First-principles data

## Zn3SO2 (space group Cmc2_1, #36), (001) biaxial strain, ε = +0.5%
PET-OMat-S (machine-learned potential) results
strain energy per atom: 0.443 meV/atom
mean biaxial stress (tension positive): 0.934 GPa

## Hf2Ti3N5 (space group R-3m), +2% uniaxial strain along [0001]
PET-OMAD-S (machine-learned potential) results
strain energy per atom: 3.765 meV/atom
uniaxial stress (+ tensile, − compressive): 5.974 GPa